Computed values

| Crystal | Symmetry | Method | Remark | Mixing enthalpy with respect to P-31m Nb2N and P-31m Ta2N [meV atom⁻¹] |
|---|---|---|---|---|
| triclinic NNbTa | P1, triclinic | SCAN | doubtful: it includes the strain energy of another functional's geometry | -4.363 |